Calculations on HfO₂ (polar orthorhombic Pca2₁) doped with Cr on 12.5% of the cation sublattice and charge-balanced by vacancies on 3.12% of O sites (zero stress, single Hf₂₈Cr₄O₆₂ SQS, single domain, axis 1 ∥ long axis, axis 3 ∥ P (fluorite reference)) with PBEsol (remark: not checked against measurements) yield an elastic stiffness constant C11 of 352 GPa, an elastic stiffness constant C22 of 366 GPa, an elastic stiffness constant C33 of 374 GPa, an elastic stiffness constant C23 of 133 GPa, an elastic stiffness constant C13 of 116 GPa and an elastic stiffness constant C12 of 145 GPa.

Calculations on wurtzite Al₀.₈₃Sc₀.₁₇N alloyed with Lu at 2.08% of the cation sites (fully relaxed, single Al₃₉Sc₈LuN₄₈ SQS, single domain) with r2SCAN (remark: not checked against measurements) yield an elastic stiffness constant C11 of 343 GPa, an elastic stiffness constant C12 of 141 GPa, an elastic stiffness constant C13 of 123 GPa, an elastic stiffness constant C33 of 281 GPa and an elastic stiffness constant C44 of 106 GPa.

With PBEsol, we obtain for polar orthorhombic (Pca21) ZrO2 with Ga on 6.25% of the cation sites and compensating vacancies on 1.56% of the O sites ((001) film at -2% biaxial strain, one quasi-random Zr30Ga2O63 cell, single domain, axis 1 the long one and 3 along the polarization as counted from fluorite) (remark: not checked against measurements) an elastic stiffness constant C11 of 377 GPa, an elastic stiffness constant C22 of 385 GPa, an elastic stiffness constant C33 of 404 GPa, an elastic stiffness constant C23 of 149 GPa, an elastic stiffness constant C13 of 122 GPa and an elastic stiffness constant C12 of 184 GPa.

Calculations on wurtzite AlN alloyed with Lu at 4.17% of the cation sites (fully relaxed, single Al₄₆Lu₂N₄₈ SQS, single domain) with LDA (remark: not checked against measurements) yield an elastic stiffness constant C11 of 377 GPa, an elastic stiffness constant C12 of 143 GPa, an elastic stiffness constant C13 of 118 GPa, an elastic stiffness constant C33 of 344 GPa and an elastic stiffness constant C44 of 110 GPa.

With LDA, we obtain for polar orthorhombic (Pca21) ZrO2 with Ba on 6.25% of the cation sites and compensating vacancies on 3.12% of the O sites ((111) film at -2% biaxial strain, one quasi-random Zr30Ba2O62 cell, single domain, axis 1 the long one and 3 along the polarization as counted from fluorite) (remark: not checked against measurements) an elastic stiffness constant C11 of 386 GPa, an elastic stiffness constant C22 of 310 GPa, an elastic stiffness constant C33 of 294 GPa, an elastic stiffness constant C23 of 95 GPa, an elastic stiffness constant C13 of 123 GPa and an elastic stiffness constant C12 of 158 GPa.

Calculations on Sc,Nb-codoped polar orthorhombic Hf₀.₅Zr₀.₅O₂ (Pca2₁) with 12.5% Sc and 12.5% Nb on the cation sites (zero stress, single Hf₁₂Zr₁₂Sc₄Nb₄O₆₄ SQS, single domain, axis 1 ∥ long axis, axis 3 ∥ P (fluorite reference)) with r2SCAN+rVV10 (remark: not checked against measurements) yield an elastic stiffness constant C11 of 359 GPa, an elastic stiffness constant C22 of 386 GPa, an elastic stiffness constant C33 of 377 GPa, an elastic stiffness constant C23 of 123 GPa, an elastic stiffness constant C13 of 99 GPa and an elastic stiffness constant C12 of 134 GPa.

With r2SCAN, we obtain for wz-GaN:Mg,Nb with 8.33% Mg and 4.17% Nb as percentages of all cation sites (fully relaxed, single Ga₄₂Mg₄Nb₂N₄₈ SQS, single domain) (remark: not checked against measurements) an elastic stiffness constant C11 of 331 GPa, an elastic stiffness constant C12 of 128 GPa, an elastic stiffness constant C13 of 99 GPa, an elastic stiffness constant C33 of 350 GPa and an elastic stiffness constant C44 of 89 GPa.

With r2SCAN+rVV10, we obtain for wurtzite Al₀.₇₅Sc₀.₂₅N:Zr with 6.25% cation-site substitution and 2.08% of cation sites vacant for charge compensation ((0001) film, equibiaxial strain 0%, one SQS realization (Al₃₂Sc₁₂Zr₃N₄₈), single polarization domain) (remark: not checked against measurements) an elastic stiffness constant C11 of 303 GPa, an elastic stiffness constant C12 of 154 GPa, an elastic stiffness constant C13 of 127 GPa, an elastic stiffness constant C33 of 220 GPa and an elastic stiffness constant C44 of 106 GPa.

With r2SCAN, we obtain for wurtzite Al₀.₈₃Sc₀.₁₇N alloyed with La at 8.33% of the cation sites (fully relaxed, single Al₃₆Sc₈La₄N₄₈ SQS, single domain) (remark: not checked against measurements) an elastic stiffness constant C11 of 285 GPa, an elastic stiffness constant C12 of 140 GPa, an elastic stiffness constant C13 of 114 GPa, an elastic stiffness constant C33 of 257 GPa and an elastic stiffness constant C44 of 85 GPa.

With LDA, we obtain for wurtzite AlN doped with Ca on 18.8% of cation sites and charge-compensated by vacancies on 6.25% of the N sites (fully relaxed, single Al₃₉Ca₉N₄₅ SQS, single domain) (remark: not checked against measurements) an elastic stiffness constant C11 of 270 GPa, an elastic stiffness constant C12 of 130 GPa, an elastic stiffness constant C13 of 98 GPa, an elastic stiffness constant C33 of 200 GPa and an elastic stiffness constant C44 of 86 GPa.

Calculations on Hf₀.₅Zr₀.₅O₂ (polar orthorhombic Pca2₁) doped with Be on 3.12% of the cation sublattice and charge-balanced by vacancies on 1.56% of O sites (zero stress, single Zr₁₆Hf₁₅BeO₆₃ SQS, single domain, axis 1 ∥ long axis, axis 3 ∥ P (fluorite reference)) with r2SCAN (remark: not checked against measurements) yield an elastic stiffness constant C11 of 346 GPa, an elastic stiffness constant C22 of 384 GPa, an elastic stiffness constant C33 of 377 GPa, an elastic stiffness constant C23 of 123 GPa, an elastic stiffness constant C13 of 100 GPa and an elastic stiffness constant C12 of 133 GPa.

Calculations on wurtzite Al₀.₆₇Sc₀.₃₃N with Hf on 2.08% of the cation sites and C on 2.08% of the anion sites (fully relaxed, single Al₃₁Sc₁₆HfCN₄₇ SQS, single domain) with r2SCAN+rVV10 (remark: not checked against measurements) yield an elastic stiffness constant C11 of 309 GPa, an elastic stiffness constant C12 of 155 GPa, an elastic stiffness constant C13 of 134 GPa, an elastic stiffness constant C33 of 197 GPa and an elastic stiffness constant C44 of 107 GPa.

Calculations on polar orthorhombic (Pca21) HfO2 with La on 3.12% of the cation sites, Sc on 3.12% of the cation sites and compensating vacancies on 1.56% of the O sites (stress-free, one quasi-random Hf30LaScO63 cell, single domain, axis 1 the long one and 3 along the polarization as counted from fluorite) with LDA (remark: not checked against measurements) yield an elastic stiffness constant C11 of 407 GPa, an elastic stiffness constant C22 of 388 GPa, an elastic stiffness constant C33 of 383 GPa, an elastic stiffness constant C23 of 130 GPa, an elastic stiffness constant C13 of 130 GPa and an elastic stiffness constant C12 of 162 GPa.

With LDA, we obtain for Ti-alloyed polar Pca2₁ HfO₂ with Ti on 6.25% of cation sites (biaxially strained (+1%) (111) film, one Hf₃₀Ti₂O₆₄ special quasi-random supercell, monodomain state, direction 1 the long axis and direction 3 the polar axis, with P measured from fluorite) (remark: not checked against measurements) an elastic stiffness constant C11 of 371 GPa, an elastic stiffness constant C22 of 401 GPa, an elastic stiffness constant C33 of 393 GPa, an elastic stiffness constant C23 of 127 GPa, an elastic stiffness constant C13 of 106 GPa and an elastic stiffness constant C12 of 139 GPa.

With LDA, we obtain for wurtzite AlN with O on 6.25% of the anion sites and compensating vacancies on 2.08% of the cation sites ((0001) film at -3% biaxial strain, Al47N45O3 cell, single domain) (remark: not checked against measurements) an elastic stiffness constant C11 of 430 GPa, an elastic stiffness constant C12 of 181 GPa, an elastic stiffness constant C13 of 114 GPa, an elastic stiffness constant C33 of 439 GPa and an elastic stiffness constant C44 of 97 GPa.

With PBEsol, we obtain for wurtzite GaN alloyed with Lu at 8.33% of the cation sites ((0001) film, equibiaxial strain -1%, one SQS realization (Ga₄₄Lu₄N₄₈), single polarization domain) (remark: not checked against measurements) an elastic stiffness constant C11 of 325 GPa, an elastic stiffness constant C12 of 141 GPa, an elastic stiffness constant C13 of 108 GPa, an elastic stiffness constant C33 of 344 GPa and an elastic stiffness constant C44 of 80 GPa.

With PBEsol, we obtain for ZrO₂ in the polar orthorhombic Pca2_1 structure with V replacing 12.5% of the cations and 3.12% of the cation sites left empty for charge compensation (zero stress, single Zr₂₇V₄O₆₄ SQS, single domain, axis 1 ∥ long axis, axis 3 ∥ P (fluorite reference)) (remark: not checked against measurements) an elastic stiffness constant C11 of 254 GPa, an elastic stiffness constant C22 of 311 GPa, an elastic stiffness constant C33 of 314 GPa, an elastic stiffness constant C23 of 117 GPa, an elastic stiffness constant C13 of 83 GPa and an elastic stiffness constant C12 of 110 GPa.

With PBEsol, we obtain for polar orthorhombic (Pca21) ZrO2 with Ca on 3.12% of the cation sites and compensating vacancies on 1.56% of the O sites ((001) film at +3% biaxial strain, one quasi-random Zr31CaO63 cell, single domain, axis 1 the long one and 3 along the polarization as counted from fluorite) (remark: not checked against measurements) an elastic stiffness constant C11 of 158 GPa, an elastic stiffness constant C22 of 310 GPa, an elastic stiffness constant C33 of 308 GPa, an elastic stiffness constant C23 of 94 GPa, an elastic stiffness constant C13 of 50 GPa and an elastic stiffness constant C12 of 29 GPa.

With r2SCAN+rVV10, we obtain for wurtzite AlN alloyed with Sb at 4.17% of the cation sites (fully relaxed, single Al₄₆Sb₂N₄₈ SQS, single domain) (remark: not checked against measurements) an elastic stiffness constant C11 of 384 GPa, an elastic stiffness constant C12 of 137 GPa, an elastic stiffness constant C13 of 103 GPa, an elastic stiffness constant C33 of 365 GPa and an elastic stiffness constant C44 of 104 GPa.

With r2SCAN+rVV10, we obtain for polar orthorhombic (Pca21) HfO2 with Gd on 6.25% of the cation sites and compensating vacancies on 1.56% of the O sites ((001) film at -3% biaxial strain, one quasi-random Hf30Gd2O63 cell, single domain, axis 1 the long one and 3 along the polarization as counted from fluorite) (remark: not checked against measurements) an elastic stiffness constant C11 of 469 GPa, an elastic stiffness constant C22 of 393 GPa, an elastic stiffness constant C33 of 433 GPa, an elastic stiffness constant C23 of 156 GPa, an elastic stiffness constant C13 of 153 GPa and an elastic stiffness constant C12 of 215 GPa.

Calculations on wurtzite GaN with Sc on 33.3% of the cation sites ((0001) film at -1% biaxial strain, one quasi-random Ga32Sc16N48 cell, single domain) with PBEsol (remark: not checked against measurements) yield an elastic stiffness constant C11 of 281 GPa, an elastic stiffness constant C12 of 144 GPa, an elastic stiffness constant C13 of 124 GPa, an elastic stiffness constant C33 of 247 GPa and an elastic stiffness constant C44 of 68 GPa.

With LDA, we obtain for Sn-alloyed polar Pca2₁ Hf₀.₅Zr₀.₅O₂ with Sn on 6.25% of cation sites (biaxially strained (0%) (001) film, one Hf₁₅Zr₁₅Sn₂O₆₄ special quasi-random supercell, monodomain state, direction 1 the long axis and direction 3 the polar axis, with P measured from fluorite) (remark: not checked against measurements) an elastic stiffness constant C11 of 395 GPa, an elastic stiffness constant C22 of 401 GPa, an elastic stiffness constant C33 of 383 GPa, an elastic stiffness constant C23 of 133 GPa, an elastic stiffness constant C13 of 120 GPa and an elastic stiffness constant C12 of 161 GPa.

Calculations on wurtzite BeO alloyed with Mg at 50% of the cation sites (fully relaxed, single Be₂₄Mg₂₄O₄₈ SQS, single domain) with PBEsol (remark: not checked against measurements) yield an elastic stiffness constant C11 of 224 GPa, an elastic stiffness constant C12 of 109 GPa, an elastic stiffness constant C13 of 111 GPa, an elastic stiffness constant C33 of 180 GPa and an elastic stiffness constant C44 of 84 GPa.

With r2SCAN, we obtain for wurtzite GaN alloyed with B at 8.33% of the cation sites ((0001) film, equibiaxial strain -2%, one SQS realization (Ga₄₄B₄N₄₈), single polarization domain) (remark: not checked against measurements) an elastic stiffness constant C11 of 421 GPa, an elastic stiffness constant C12 of 169 GPa, an elastic stiffness constant C13 of 108 GPa, an elastic stiffness constant C33 of 441 GPa and an elastic stiffness constant C44 of 101 GPa.

With LDA, we obtain for wurtzite AlN alloyed with Y at 33.3% of the cation sites (fully relaxed, single Al₃₂Y₁₆N₄₈ SQS, single domain) (remark: not checked against measurements) an elastic stiffness constant C11 of 255 GPa, an elastic stiffness constant C12 of 139 GPa, an elastic stiffness constant C13 of 127 GPa, an elastic stiffness constant C33 of 218 GPa and an elastic stiffness constant C44 of 75 GPa.

With r2SCAN, we obtain for orthorhombic Pca2_1 ZrO₂ with Y and Sc on 6.25% and 6.25% of the cation sites and compensating V_O on 3.12% of the O sites (zero stress, single Zr₂₈Y₂Sc₂O₆₂ SQS, single domain, axis 1 ∥ long axis, axis 3 ∥ P (fluorite reference)) (remark: not checked against measurements; a more distorted form of the stress-free polar phase is lower) an elastic stiffness constant C11 of 327 GPa, an elastic stiffness constant C22 of 368 GPa, an elastic stiffness constant C33 of 378 GPa, an elastic stiffness constant C23 of 127 GPa, an elastic stiffness constant C13 of 106 GPa and an elastic stiffness constant C12 of 133 GPa.

With r2SCAN, we obtain for wurtzite Al0.67Sc0.33N with La on 16.7% of the cation sites ((0001) film at -3% biaxial strain, one quasi-random Al24Sc16La8N48 cell, single domain) (remark: not checked against measurements) an elastic stiffness constant C11 of 186 GPa, an elastic stiffness constant C12 of 124 GPa, an elastic stiffness constant C13 of 101 GPa, an elastic stiffness constant C33 of 217 GPa and an elastic stiffness constant C44 of 39 GPa.

With r2SCAN, we obtain for polar orthorhombic (Pca21) HfO2 with N on 1.56% of the anion sites and F on 1.56% of the anion sites (zero external stress, Hf₃₂O₆₂NF periodic cell, one domain, index 1 for the long axis and 3 for the polar axis, pointing along P relative to fluorite) (remark: not checked against measurements) an elastic stiffness constant C11 of 390 GPa, an elastic stiffness constant C22 of 416 GPa, an elastic stiffness constant C33 of 414 GPa, an elastic stiffness constant C23 of 135 GPa, an elastic stiffness constant C13 of 112 GPa and an elastic stiffness constant C12 of 148 GPa.

Calculations on Y,Ta-codoped polar orthorhombic ZrO₂ (Pca2₁) with 6.25% Y and 6.25% Ta on the cation sites (biaxially strained (+2%) (001) film, one Zr₂₈Y₂Ta₂O₆₄ special quasi-random supercell, monodomain state, direction 1 the long axis and direction 3 the polar axis, with P measured from fluorite) with PBEsol (remark: not checked against measurements) yield an elastic stiffness constant C11 of 230 GPa, an elastic stiffness constant C22 of 339 GPa, an elastic stiffness constant C33 of 325 GPa, an elastic stiffness constant C23 of 103 GPa, an elastic stiffness constant C13 of 67 GPa and an elastic stiffness constant C12 of 69 GPa.

Calculations on wurtzite-phase Al₀.₆₇Sc₀.₃₃N in which phosphorus occupies 8.33% of the anion positions (fully relaxed, single Al₃₂Sc₁₆P₄N₄₄ SQS, single domain) with LDA (remark: not checked against measurements) yield an elastic stiffness constant C11 of 287 GPa, an elastic stiffness constant C12 of 151 GPa, an elastic stiffness constant C13 of 120 GPa, an elastic stiffness constant C33 of 225 GPa and an elastic stiffness constant C44 of 86 GPa.

With LDA, we obtain for wurtzite GaN with Be on 4.17% of the cation sites and Sn on 4.17% of the cation sites (stress-free, one quasi-random Ga44Be2Sn2N48 cell, single domain) (remark: not checked against measurements) an elastic stiffness constant C11 of 359 GPa, an elastic stiffness constant C12 of 135 GPa, an elastic stiffness constant C13 of 99 GPa, an elastic stiffness constant C33 of 400 GPa and an elastic stiffness constant C44 of 95 GPa.

Calculations on wurtzite Zn0.67Mg0.33O with uncompensated vacancies on 4.17% of the O sites (stress-free, one quasi-random Zn32Mg16O46 cell, single domain) with r2SCAN+rVV10 (remark: not checked against measurements) yield an elastic stiffness constant C11 of 200 GPa, an elastic stiffness constant C12 of 114 GPa, an elastic stiffness constant C13 of 99 GPa, an elastic stiffness constant C33 of 178 GPa and an elastic stiffness constant C44 of 45 GPa.